At the r2SCAN+rVV10 level, the band of the antisymmetric Hf-O stretch of OH bonded to two Hf (4 modes per cell) at the reacting site after the step O-H* + MoO2Cl2 → O-MoO2Cl* + HCl on hydroxylated monoclinic HfO2(001), with 7.6 bridging OH per nm² (1.1 nm² cell) (remark: the product may have lower forms; less sure, as it couples to atoms that were held) shows a share of the assigned vibration in the band of 45 %.
According to r2SCAN+rVV10, the band of the bend of OH bonded to two Hf (mixed with the motion of the slab's own bonds; the higher in wavenumber of 2 such; one mode per cell) at the reacting site after the step Hf-O-H* + Hf(NMe2)4 → Hf-O-Hf(NMe2)3* + HNMe2 (earlier: HfCl4 binds at O-H and loses Cl as HCl, then H2O replaces the grafted group's Cl with OH, releasing HCl (three times)) on Q³ α-cristobalite SiO2(101) surface (4.9 SiOH nm⁻²) (lateral cell size 1.6 nm²) (remark: the product may have lower forms; less sure, as it couples to atoms that were held) has a share of the assigned vibration in the band of 28 %.
According to r2SCAN+rVV10, the band of the rock of BH2 bonded to two Ge (mixed with the twist of BH2 bonded to two Ge; one mode per cell) at the reacting site after the step B2H6(g) → BH3* + BH3(g) (at two bonded surface atoms (bare Ge and bare Ge)) on otherwise H-saturated Si(110) surface (lateral cell size 1.3 nm²) (remark: the product may have lower forms) has a share of the assigned vibration in the band of 58 %.
According to r2SCAN+rVV10, the band of the twist of CH2 bonded to C and Ru (mixed with the rock of CH2 bonded to C and Ru; the higher in wavenumber of 2 such; one mode per cell) at the reacting site after the step Ru(dmbd)(CO)3 → Ru(dmbd)(CO)2* + CO (dmbd = 2,3-dimethylbutadiene) on β-Si3N4(0001) with 6.0 NH2 and 6.0 NH per nm² (1.5 nm² cell) (remark: the product may have lower forms) has a share of the assigned vibration in the band of 48 %.
According to r2SCAN+rVV10, the band of the skeletal bend at O bonded to Al, C and two Mo (mixed with the rock of CH3 bonded to C; one mode per cell) at the reacting site after the step AlMe2(OiPr) → AlMe(OiPr)* + Me* on uncovered (110) face of molybdenum (lateral cell size 1.1 nm²) (remark: the product may have lower forms) has a share of the assigned vibration in the band of 32 %.